First-principles data

r²SCAN+rVV10 predicts that La₆Co₂Rh [#162] has an optical dielectric constant (real part, 633 nm) of -0.92 and an imaginary part of the dielectric function at 633 nm of 17.